Calculated properties

formula	case	method	remark	result
Si(111) with every top Si atom bearing a single H	etch step (*Si)3SiF + HF(g) + NH3(g) → (*Si)2SiF2 + *SiH + NH3(g) (HF breaking the Si-Si back bond, with NH3 as the proton's relay), 1.15 nm² cell	r2SCAN+rVV10	-	r(Si–F) for the newly formed bond, product 1.61 Å; r(Si–H) for the newly formed bond, product 1.50 Å
amorphous In-Ga-Zn oxide (In:Ga:Zn = 1:3:2)	O atom (bonded to 1 In, 2 Ga and 1 Zn; 2.93 Å from the defect) at an O vacancy (charge 0; the missing O was bonded to 1 In, 1 Ga and 1 Zn; nearest metals Ga at 1.4 Å, Zn at 1.6 Å, In at 2.4 Å, Ga at 3.1 Å and In at 3.4 Å)	DFT-r2SCAN	such values missed their lab check; a learned potential made the glass	oxygen-17 quadrupolar coupling C_Q 3.11 MHz; EFG tensor asymmetry 0.69
added Al atom in a-Al₃O₃N	charge +3, mean over cells	PBEsol on r2SCAN geometries	not checked against measurements; a learned potential made the glass; a lower path may be missing	diffusion barrier for 10 Å of travel starting at the global-minimum site 2.94 eV
gaseous RhH(CO)3	name: tricarbonylhydridorhodium	r2SCAN-D4//ωB97X-D3(BJ)	not checked against measurements	VIE 8.69 eV; adiabatic IE 8.63 eV; vertical first electron affinity 1.14 eV; EA_ad 1.54 eV; vertical electron detachment energy of the anion 2.32 eV
La- and F-doped o-HfO₂ (Pca2₁), La on 6.25% of cation sites and F on 3.12% of anion sites	stress-free, one quasi-random Hf30La2O62F2 cell, uniform polarization reversal with oxygen crossing the cation planes, through Pbcm	DFT-PBEsol	the same calculation in r2SCAN+rVV10 missed its lab check; real films switch at far lower fields	homogeneous-switching coercive field from the path's steepest slope, forward 18.3 MV/cm; intrinsic coercive field from max. dE/dP along the path, backward switching 17.5 MV/cm
amorphous SiO2 with 2.1 OSiMe3 and 2.1 OH per nm²	F atom (in F5Mo; bonded to Mo; one of 5 alike) of reacted MoF6 (split into CH3F5Mo (with CH3 from the slab, with no bond to the surface) and F (on Si)), coverage 0.69 per nm²	HSE06 ΔSCF on r2SCAN+rVV10 geometries	its lab check passed, but had no case like this; one small patch, and a learned potential made the glass; the surface is metastable, as it has a lower form; other products may be lower; less sure, as electrons probably drifted into a level that the hole pulls down	F 1s binding energy (referenced to the vacuum level of the adsorbate-free surface, calibrated to one measured line) 690.64 eV
gaseous BH2OCH(CH2N(CH3)2)(CH3)	-	PBE0-D3(BJ)	-	dipole moment μ 5.02 D; HOMO energy -6.63 eV; calculated ΔE_HOMO-LUMO 6.27 eV; ZPE 517.7 kJ mol⁻¹; standard molar entropy S°_m(298 K) 377 J/(mol K)
polar Pca2₁ HfO₂ containing Mg on 3.12% of cation sites together with compensating O-site vacancies on 1.56% of O sites	(001) film at +3% biaxial strain, one quasi-random Hf31MgO63 cell	r2SCAN+rVV10	not checked against measurements	a lattice parameter 5.379 Å; b 5.166 Å; lattice constant c 4.978 Å